## C1 Ta1 in Fm-3m, No. 225, free-standing [110] nanowire (d = 0.42 nm), 4 atoms per repeat, as Ta2C2
PBEsol on rescaled r2SCAN geometries results
remark: not checked against measurements
excess energy over the bulk crystal (0 K): 2.390 eV/atom
excess energy per nominal surface area (0 K): 3.68 J/m²

## Al2 Au1 in Fm-3m, No. 225, free-standing [110] nanowire (d = 0.77 nm), 11 atoms per repeat, as Al7Au4
PBEsol on rescaled r2SCAN geometries results
remark: not checked against measurements
excess energy over the bulk crystal (0 K, surplus atoms referred to Au metal): 0.752 eV/atom
excess energy per nominal surface area (0 K, surplus atoms referred to Au metal): 1.29 J/m²

## Ru1 Si1 in Pm-3m, No. 221, self-supporting film (orientation (110), thickness 1.44 nm), 7 atomic layers
RPBE on rescaled r2SCAN geometries results
remark: not checked against measurements
excess energy over the bulk crystal (0 K): 0.158 eV/atom
excess energy per nominal surface area (0 K): 1.44 J/m²

## Al1 Ni1 in Pm-3m, No. 221, free-standing [110] nanowire (d = 1.94 nm), 102 atoms per repeat, as Al51Ni51
PBEsol on rescaled r2SCAN geometries results
remark: not checked against measurements
excess energy over the bulk crystal (0 K): 0.345 eV/atom
excess energy per nominal surface area (0 K): 2.29 J/m²

## Cu3Al in Pmmn, free-standing 0.89 nm thick (001) film, with the a axis shorter than b, 8 atomic layers, both faces Al/Cu-terminated and cut 0.77 Å above the next Cu layer
RPBE on rescaled r2SCAN geometries results
remark: not checked against measurements
excess energy over the bulk crystal (0 K): 0.195 eV/atom
excess energy per nominal surface area (0 K): 1.11 J/m²

## ScAl in Pm-3m, free-standing 1.91 nm thick (110) film, 8 atomic layers
r2SCAN results
remark: not checked against measurements
excess energy over the bulk crystal (0 K): 0.171 eV/atom
excess energy per nominal surface area (0 K): 1.36 J/m²

## HfN in Fm-3m, free-standing 1.69 nm thick (111) film, 13 atomic layers, both faces Hf-terminated
RPBE on rescaled r2SCAN geometries results
remark: not checked against measurements
excess energy over the bulk crystal (0 K, surplus atoms referred to Hf metal): 0.154 eV/atom
excess energy per nominal surface area (0 K, surplus atoms referred to Hf metal): 1.78 J/m²

## IrAl in Pm-3m, free-standing 5.08 nm thick (110) film, 24 atomic layers
PBEsol on rescaled r2SCAN geometries results
remark: not checked against measurements
excess energy over the bulk crystal (0 K): 0.066 eV/atom
excess energy per nominal surface area (0 K): 2.02 J/m²

## Al3 Ir1 in P63/mmc, No. 194, free-standing [2-1-10] nanowire (d = 0.85 nm), 16 atoms per repeat, as Al12Ir4
PBEsol on rescaled r2SCAN geometries results
remark: not checked against measurements; partly reconstructed from the ideal cut
excess energy over the bulk crystal (0 K): 0.740 eV/atom
excess energy per nominal surface area (0 K): 1.66 J/m²

## Co1 Si1 in P213, No. 198, free-standing [110] nanowire (d = 1.35 nm), 84 atoms per repeat, as Co42Si42
r2SCAN results
remark: not checked against measurements; magnetic here, unlike the bulk, perhaps spuriously
excess energy over the bulk crystal (0 K): 0.478 eV/atom
excess energy per nominal surface area (0 K): 2.45 J/m²

## Al2 Sc1 in Fd-3m, No. 227, free-standing [110] nanowire (d = 0.46 nm), 5 atoms per repeat, as Al3Sc2
r2SCAN results
remark: not checked against measurements; magnetic here, unlike the bulk, perhaps spuriously
excess energy over the bulk crystal (0 K, surplus atoms referred to Sc metal): 1.657 eV/atom
excess energy per nominal surface area (0 K, surplus atoms referred to Sc metal): 1.71 J/m²

## Al3Ti in I4/mmm, free-standing 1.06 nm diameter [001] nanowire, D022 structure, 48 atoms per repeat, as Al36Ti12
RPBE on rescaled r2SCAN geometries results
remark: not checked against measurements; partly reconstructed from the ideal cut
excess energy over the bulk crystal (0 K): 0.634 eV/atom
excess energy per nominal surface area (0 K): 1.67 J/m²